* orthorhombic ZnSiN2 in #33, +1.5% uniaxial strain along [100], other dimensions held: r2SCAN+rVV10 electron band mass 0.33 mₑ
* Zn2HfSnO6 in #146, +1.6% biaxial strain in the (11-20) plane: PBEsol electron band mass 0.28 mₑ
* NaLaHf2O6 in #38, at 4 GPa: PBE (remark: doubtful) electron band mass 1.11 mₑ
* Ga2AlPAs2 in I-4m2: PBEsol electron band mass 0.08 mₑ
* Mg2ZnO3 in #164: PBEsol+D3 electron band mass 0.31 mₑ
* CaPbTe2 in P4/mmm: optB88-vdW electron band mass 0.14 mₑ
* CdSO4 in #63: LDA+U electron band mass 0.43 mₑ
* TaNbO5 in #6: GLLB-SC (remark: doubtful) electron band mass 0.76 mₑ